DFT results

- LiLaO2 (R-3m): r2SCAN static dielectric constant 14